r2SCAN run on RbCaF3 (I4/mcm) finished: crystal density = 3.47 g/cm³, signed distance to the hull of all other phases (positive above) = -9 meV per atom, cohesion energy = 4.82 eV/atom [measured: RbCaF3 (cubic perovskite, Pm-3m): density = 3.429 g/cm³ (298 K, X-ray density)]
the Bethe-Salpeter equation (on r2SCAN's bands) run on SrGe2S5 (Fd-3m), gap: HSE06 finished: BSE-calculated electron–hole binding energy of the lowest-lying spin-singlet exciton = 0.507 eV, splitting between the lowest singlet and the lowest bright exciton = 395 meV, energy difference ΔE between the first non-dark singlet state and the lowest singlet state = 395 meV, total oscillator strength of the lowest bright exciton = 0.35 per nm³, lowest bright exciton oscillator strength for optimally polarised light = 0.4 per nm³, singlet–triplet exchange splitting of the lowest exciton = 151.9 meV